First-principles data

Formula & Symmetry & Theory & PBEsol refractive index & Birefringence at the GGA-PBEsol level \\
\hline
Ru$_2$SrO$_6$ & #162 & PBEsol, on the structure from r²SCAN, of the electrons alone, at long wavelengths & 4.387 & 2.711 \\
RuLaBa$_2$O$_6$ & #12 & PBEsol, on the structure from r²SCAN, of the electrons alone, at long wavelengths & 2.752 & 0.188 \\
orthorhombic CrVO4 & Cmcm & PBEsol, on the structure from r²SCAN+U, of the electrons alone, at long wavelengths & 2.641 & 0.193 \\
sulvanite-type TaCu$_3$Te$_4$ & - & PBEsol, on the structure from HSEsol, of the electrons alone, at long wavelengths & 3.065 & 0.000 \\
MgLu$_2$S$_4$ & #227 & PBEsol, on the structure from r²SCAN0, of the electrons alone, at long wavelengths & 2.381 & 0.000 \\
CdNpO4 & Cmmm & PBEsol, on the structure from r²SCAN, of the electrons alone, at long wavelengths & 2.443 & 0.595 \\
double perovskite YBa$_2$SbO$_6$ & - & PBEsol, on the structure from HSE06, of the electrons alone, at long wavelengths & 2.078 & 0.000 \\